Computed values

Calculations on AgBi3Te3S2 [P21/m] with DFT (PBE) yield a formation energy of -0.2 eV/atom. With r2SCAN+U, we obtain for ZnNiF5 [C2/c, no. 15] a volume of 11 Å³/atom. With DD-r2SCANH, we obtain for double perovskite K2LiScF6 a calculated band gap of 13.5 eV. With DFT (r2SCAN), we obtain for Ti2Tl2C [P63/mmc] a shear modulus of 59.3 GPa and a Young's modulus of 149 GPa. Calculations on CaAl2O4 (calcium monoaluminate) [Fd-3m, no. 227] with DFT (r2SCAN) yield a formation energy of -3.2 eV/atom. Experimentally, CaAl2O4 (orthorhombic) has a formation enthalpy of -2326 kJ/mol, or -3.444 eV/atom. Calculations on CeCo3Ni2 [P6/mmm, no. 191] with DFT (r2SCAN) yield a largest atomic moment of 1.75 μB, a magnetisation of 0.60 T and a size of the spin polarisation at Fermi level of 66 %. With DFT (r2SCAN), we obtain for Cd2Pt3O8 [C2/m, no. 12] a net magnetic moment of 0.0 μB/atom. With DFT (r2SCAN), we obtain for GdScO3 [Pnma] a formation energy of -3.8 eV/atom.